{"compound": "InGaZnO4", "space_group": "P2/m", "system": "vacancy of Zn next to a vacancy of Zn, Ga and Zn ordered in rows, charge -1, spin 1/2, about C1 symmetry", "method": "PBEsol on HSE06 geometries", "net spin magnetization summed over all Ga sites [electrons]": 0.00, "net spin magnetization summed over all In sites [electrons]": 0.01, "net spin magnetization summed over all O sites [electrons]": 0.99, "net spin magnetization summed over all Zn sites [electrons]": 0.00}